{"formula": "orthorhombic ordered Hf₀.₇₅Zr₀.₂₅C", "sg": "Pmmm", "case": "neutral missing Hf atom (v_Hf) (site 1 of 2), 32-atom supercell, referenced to the pure elements", "xc": "PBE", "formation enthalpy [eV]": 8.94}
{"formula": "SnPtS2Se2", "sg": "P3m1", "case": "neutral S vacancy (next to 3 Pt), 24-atom cell, from the pure elements", "xc": "PET-OMat-S+D3(BJ) (machine-learned potential)", "formation enthalpy [eV]": 2.27}